Simulation summary

[r2SCAN+SOC] Zr4CuGa (I422), neutral Cu-on-Zr antisite, 24-atom cell, from the pure elements (remark: doubtful: it includes the strain energy of another functional's geometry): formation energy E_f = 1.4 eV
[TM] ThAsS (P4/nmm), (100) surface, 4.0 Å film: average DOS within approximately ±0.2 eV of the Fermi level = 0.630 states/eV per atom
[HSE06] KTaS5 (P21/c), neutral S vacancy (site 5 of 10), 56-atom cell, from the pure elements (remark: doubtful: it includes the strain energy of another functional's geometry): formation energy E_f = 0.5 eV
[BLYP] (010) monoclinic Zr6N5O surface (No. 12), 4.8 Å film: workfunction = 2.7 eV
[r2SCAN] Pt4Au3 (R-3m), Pd substituting for Pt (site 1 of 2), 6.25% Pd: a-axis lattice constant = 2.824 angstrom, unit-cell edge length c = 49.24 angstrom, average distance from the dopant site to its 12 nearest neighbors = 2.825 angstrom, volume change per atom = -0.118 %
[HSE06] orthorhombic YSc2Cu intermetallic (No. 63): average DOS within approximately ±0.2 eV of the Fermi level = 0.585 states/eV per atom
[LAK] monoclinic ZrTeS2 (No. 6) (remark: doubtful: it includes the strain energy of another functional's geometry): formation energy per atom = -1.1 eV per atom
[MACE-MPA-0 (machine-learned potential)] monoclinic LaPd intermetallic (No. 11): volume = 26 Å3/atom
[LDA] NiNb2S6 (C2/m), sheet, 2 layers: average DOS within approximately ±0.2 eV of the Fermi level = 0.194 states/eV per atom
[r2SCAN+D3(BJ)] orthorhombic VOF2 (No. 44): largest atomic spin magnetic moment = 1.081 μ_B
[r2SCAN] triclinic Ir2W2PO9 (No. 1), close pair: shortest P···P pair distance d_min = 2.176 angstrom
[LDA] monoclinic Sc3AsS2 (No. 12), substitutional Ge on the As site (GeAs), 1 in 5 (remark: doubtful: it includes the strain energy of another functional's geometry): substitutional energy = 1.0 eV
[HSE06] tetragonal Sc4NiCu3 intermetallic (No. 123): theoretical energy band gap = 0.0 eV
[PET-OMAD-S (machine-learned potential)] triclinic zirconium arsenide (Zr7As4) (No. 2), neutral As self-interstitial (As(i)), 44-atom cell, Zr-rich: formation energy E_f = 3.9 eV
[HSE06] hexagonal CaRh6Ge3Sb (No. 187), neutral interstitial B (B(i)), 33-atom cell: average DOS within approximately ±0.4 eV of the Fermi level = 0.273 states/eV per atom
[vdW-DF-cx] orthorhombic cobalt palladium silicide (Co2Pd3Si10) (No. 71): average DOS within approximately ±0.4 eV of the Fermi level = 0.224 states/eV per atom